Computed values

When rubidium aluminium molybdate (P3̄m1, No. 164) is calculated with the Bethe-Salpeter equation (on r2SCAN's bands), the BSE-calculated electron–hole binding energy of the lowest-lying spin-singlet exciton is 2.480 eV, the splitting between the lowest singlet and the lowest bright exciton is 457 meV, the offset above S1 of the lowest singlet exciton that is not optically dark is 154 meV, the total oscillator strength f_tot of the first bright exciton is 0.30 per nm³, the first bright exciton's oscillator strength in its most strongly absorbed polarisation is 0.5 per nm³ and the singlet–triplet exchange splitting of the lowest exciton is 460.5 meV.